First-principles data

K4MnSc3Te8 [R-3m, rhombohedral]
functional: r2SCAN+rVV10
Mn 3d partial density of states at the Fermi level per eV per Mn atom: 0.35
Sc 3d partial density of states at the Fermi level per eV per Sc atom: 0.065
Te 5s partial density of states at the Fermi level per eV per Te atom: 0.004
Te 5p partial density of states at the Fermi level per eV per Te atom: 0.31

Ni3ZnGa3 [Ia-3d, cubic]
functional: r2SCAN
average net Bader charge per Ni atom: -0.38 e
average net Bader charge per Zn atom: 0.29 e
average net Bader charge per Ga atom: 0.28 e